Computed values

Formula  Symmetry  Method  Lowest q = 0 optical phonon frequency ν_opt (minus sign if imaginary) [cm⁻¹]
InGa3S4  P3m1, trigonal  rVV10  23.18